Computed values

interstitial O in amorphous In-Ga-Zn oxide (In:Ga:Zn = 1:3:6) (at a site where it rests at charge 0 as a peroxide ion, with O bonded to Ga at 1.92 Å, Zn at 2.13 Å, Zn at 2.19 Å, and O bonded to Zn at 2.08 Å, Ga at 2.08 Å) was studied in HISS (remark: a learned potential made the glass; not checked against measurements, and a related check on crystals missed; a single hole may be bound too weakly; one site in one model; a lower form of another sort isn't counted), where its transition level below conduction band (0/-1) equals 1.18 eV and its transition level above valence band (0/-1) equals 2.31 eV.
Within HSE06 (relaxed in HSE06), Cl on O's site in amorphous In-Ga-Zn oxide (In:Ga:Zn = 10:1:1) (at an O site originally bonded to Ga at 1.84 Å, In at 2.04 Å, In at 2.14 Å) (remark: a learned potential made the glass; not checked against measurements; one site in one model; the ion has left its site, so it's more like an interstitial near a neutral vacancy; includes a lasting rearrangement of the glass) is found to have a transition level below conduction band (+1/-1) of -0.56 eV.
Within DD-PBE0, hydrogen interstitial (H_i) in a-In-Ga-Zn-O with In:Ga:Zn = 2:1:3 (S3 (162-atom structural model)) (remark: a learned potential made the glass; not checked against measurements) is found to have a transition level below conduction band (+1/-1, between each charge's most stable site, counting only the hydride at -1) of -0.52 eV and a transition level below conduction band (+1/-1, between each charge's most stable site) of -0.31 eV.
Within HSE06 (relaxed in HSE06), interstitial oxygen in amorphous InGaZnO4 quenched at 3 K/ps (local structure when q = 0: peroxide unit, one O bound to Ga/Ga at 1.93/1.94 Å, the other to In/Zn at 2.25/2.38 Å) (remark: a learned potential made the glass; not checked against measurements, and a related check on crystals missed; the RPA puts such levels lower in energy; one site in one model) is found to have a transition level below conduction band (0/-2) of 0.83 eV.
Within HISS, a substitutional chlorine impurity (Cl_O) in amorphous In-Ga-Zn-O of composition In:Ga:Zn = 1:1:2 (oxygen site, original nearest neighbors: Ga 1.88 Å, Zn 2.02 Å, Zn 2.07 Å, Zn 2.08 Å) (remark: a learned potential made the glass; not checked against measurements; one site in one model; may include the glass's own relaxation) is found to have a transition level below conduction band (+1/-1) of -1.01 eV.
substitutional N on the O site in amorphous Ga-Zn-O (Ga:Zn = 1:5) (oxygen site, original nearest neighbors: Ga 1.84 Å, Zn 1.96 Å, Zn 2.06 Å, Zn 2.15 Å) was studied in DD-PBE0 (remark: a learned potential made the glass; not checked against measurements, and a related check on crystals missed; a single hole may be bound too weakly; one site in one model), where its transition level below conduction band (+1/0) equals 1.98 eV, its transition level below conduction band (0/-1) equals 1.89 eV, its transition level above valence band (+1/0) equals 1.62 eV and its transition level above valence band (0/-1) equals 1.71 eV.
Within r²SCAN, hydrogen interstitial (H_i) in a-In-Ga-Zn-O with In:Ga:Zn = 3:1:1 (S6 (168-atom structural model)) (remark: a learned potential made the glass; not checked against measurements; the RPA puts such levels lower in energy; the trap may ionise in a larger cell) is found to have a transition level below conduction band (+1/-1, between each charge's most stable site) of -0.88 eV.
Within HSE06, substitutional F on the O site in amorphous Ga-Zn-O (Ga:Zn = 5:1) (Ga–O bond distances of 1.83, 1.86 and 1.93 Å at this oxygen site before the defect is introduced) (remark: a learned potential made the glass; not checked against measurements; one site in one model; the ion has left its site, so it's more like an interstitial near a neutral vacancy) is found to have a transition level below conduction band (+1/-1) of -0.16 eV.
Within HSE06, interstitial O in amorphous Ga-Zn-O with an Ga/Zn atomic ratio of 1/1 (site of a peroxide dumbbell at defect charge 0, one O lying 1.88 Å from Ga and 1.99 Å from Zn, its partner 1.98 and 1.98 Å from two Zn atoms) (remark: a learned potential made the glass; not checked against measurements, and a related check on crystals missed; a single hole may be bound too weakly; one site in one model) is found to have a transition level below conduction band (0/-1) of 0.64 eV, a transition level below conduction band (-1/-2) of 1.34 eV, a transition level above valence band (0/-1) of 1.92 eV and a transition level above valence band (-1/-2) of 1.21 eV.
Within HISS, a peroxide O-O dimer (self-trapped holes, defect charge +2) in amorphous In-Ga-O (2:1 In:Ga) (at most a few Å from an O site at E_VBM, starting coordination 4 × In (r = 2.14, 2.19, 2.20, 2.27 Å)) (remark: a learned potential made the glass; not checked against measurements, and a related check on crystals missed; one site in one model) is found to have a transition level below conduction band (+2/0) of 1.60 eV and a transition level above valence band (+2/0) of 1.73 eV.
a substitutional nitrogen impurity (N_O) in amorphous In-Ga-Zn-O of composition In:Ga:Zn = 5:1:6 (at an O site with original bond lengths of 1.94, 1.97 and 2.03 Å (Zn–O) and 2.10 Å (In–O)) was studied in DD-PBE0 (remark: a learned potential made the glass; not checked against measurements, and a related check on crystals missed; a single hole may be bound too weakly; one site in one model), where its transition level below conduction band (+1/0) equals 0.71 eV, its transition level below conduction band (0/-1) equals 0.75 eV, its transition level above valence band (+1/0) equals 2.14 eV and its transition level above valence band (0/-1) equals 2.11 eV.
Within HISS, oxygen interstitial (O_i) in a-In-Ga-Zn-O with In:Ga:Zn = 2:1:1 (at a site where it rests at charge 0 as a peroxide ion, with O bonded to Zn at 2.06 Å, In at 2.18 Å, In at 2.40 Å, and O bonded to In at 2.16 Å, In at 2.19 Å, Zn at 2.28 Å) (remark: a learned potential made the glass; not checked against measurements, and a related check on crystals missed; a single hole may be bound too weakly; one site in one model) is found to have a transition level below conduction band (0/-1) of 0.86 eV, a transition level below conduction band (-1/-2) of 1.56 eV, a transition level above valence band (0/-1) of 2.19 eV and a transition level above valence band (-1/-2) of 1.49 eV.
Within HSE06, interstitial H in amorphous In-Ga-O with an In/Ga atomic ratio of 1/1 (S1 (180-atom structural model)) (remark: a learned potential made the glass; not checked against measurements; the RPA puts such levels lower in energy) is found to have a transition level below conduction band (+1/-1, between each charge's most stable site, counting only the hydride at -1) of -1.01 eV and a transition level below conduction band (+1/-1, between each charge's most stable site) of -0.75 eV.
a hole-induced peroxide defect in amorphous Ga2O3 (self-trapped holes, net charge +2) (localized within a few Å of an O site at the valence band maximum, originally coordinated by three Ga at 1.78, 1.92 and 1.94 Å) was studied in DD-PBE0 (remark: a learned potential made the glass; not checked against measurements, and a related check on crystals missed; one site in one model), where its transition level below conduction band (+2/0) equals 2.79 eV and its transition level above valence band (+2/0) equals 2.09 eV.
Within HSE06 (relaxed in HSE06), a substitutional chlorine impurity (Cl_O) in amorphous In-Ga-Zn-O of composition In:Ga:Zn = 1:1:4 (O site originally coordinated by two Zn at 1.97 and 1.97 Å and two In at 2.08 and 2.48 Å) (remark: a learned potential made the glass; not checked against measurements; one site in one model; includes a lasting rearrangement of the glass) is found to have a transition level below conduction band (+1/-1) of -0.99 eV.
Within HSE06 (relaxed in HSE06), molecular O2 at an interstitial site in a-In-Zn-O (In:Zn atomic ratio 2:1) (average over sites adjacent to voids) (remark: a learned potential made the glass; not checked against measurements, and a related check on crystals missed) is found to have a transition level below conduction band (0/-2) of 0.47 eV, a transition level below conduction band (0/-1) of 0.66 eV and a transition level below conduction band (-1/-2) of 0.28 eV.